DFT results

Calculations on a Ga atom (bonded to 4 O; 3.11 Å from the defect) at interstitial H (charge +1; as a hydroxyl; nearest metals In at 2.6 Å, Ga at 2.7 Å, Zn at 2.7 Å, Zn at 2.8 Å and Ga at 3.0 Å) in a-InGaZnO4 with r2SCAN (remark: such values missed their lab check; a learned potential made the glass) yield a ⁷¹Ga quadrupolar coupling constant C_Q of -12.2 MHz and an EFG asymmetry parameter η of 0.81.